Simulation summary

1. Cs2TlSbI6 [Fm-3m]: r2SCAN meta-GGA density-of-states mass of the electrons 0.944 mₑ, electron mass in the lightest direction 0.245 mₑ, electron mass in the heaviest direction 0.245 mₑ, electrons' distance to the next band at their edge 0.00 eV, density-of-states mass of the holes 0.13 mₑ, hole mass in the lightest direction 0.14 mₑ